When BaCoRuP₂ (space group I4̄m2, no. 119) is calculated with r2SCAN+rVV10, the volume per atom is 18.6 Å³/atom.

We ran r²SCAN on Ba2RhGe (space group Amm2) and found that its ρ_calc is 5.90 g/cm³, its cohesion energy is 3.88 eV/atom and its Fermi-level density of states is 0.63 per eV per atom.

We ran vdW-DF-cx on LiHCl₂ (space group R3̄m, no. 166) and found that its ρ_calc is 1.81 g/cm³ and its energy relative to competing phases is 40 meV atom⁻¹.

We ran GGA-PBEsol on CaCuIn2 (space group Cmcm) and found that its λ_ep⟨(ħω)²⟩ is 48 meV² and its logarithmic average phonon frequency ω_log is 11.4 meV.

When ThC₂ (space group P3₁21, no. 152) is calculated with PBEsol, from the Fermi surface, the mean free-carrier plasma frequency ω_pl is 5.07 eV.

We ran HSE on KGe₅As₅P₂ (space group Pmc2₁, no. 26) and found that its calculated smallest direct band-gap energy E_g,dir is 1.91 eV.

We ran r2SCAN+rVV10 on PbSb₂Te₄ (space group R3̄m, no. 166) and found that its formation enthalpy is -0.23 eV/atom.

We ran r²SCAN on TiOF₂ (space group C2, no. 5) and found that its static ε_r is 58.4.

We ran r2SCAN+rVV10 on BaGaSnH (space group P3m1, no. 156) and found that its formation enthalpy is -0.61 eV/atom.

When ordered ZnSe₀.₅S₁.₅ (space group P2₁, no. 4) is calculated with r²SCAN, the formation enthalpy is -0.48 eV/atom.

When SrCa₃Pd (space group P4/mmm, no. 123) is calculated with GGA-PBEsol, the volume per atom is 37.4 Å³/atom.

We ran a fit to the RPA's screening (on r2SCAN's bands) on GeAs₂ (space group Pnma, no. 62) and found that its screening parameter μ is 1.20 Å⁻¹.

When AgSn4Sb4P (space group P3m1) is calculated with a learned potential, which relaxed it where DFT didn't, the volume from machine-learning force field relaxation without DFT refinement is 26.68 Å³/atom, the formation energy from geometry optimization with a machine learning interatomic potential alone is 0.061 eV/atom and the energy above the convex hull after relaxation with a machine-learned potential alone is 97 meV atom⁻¹.

When La₃Cu₃Sb₄ (space group I4̄3d, no. 220) is calculated with a learned potential, quasi-harmonic to first order, on a structure that the potential relaxed and DFT didn't, the coefficient of linear thermal expansion parallel to c at 300 K (machine learning force field) is 12.3 ppm/°C.

When PbHfO3 (space group Amm2) is calculated with DFT-LDA, the formation enthalpy is -2.80 eV/atom.

We ran GGA-PBE on Mo4Rh3B4 (space group Fmmm) and found that its formation enthalpy is -0.08 eV/atom.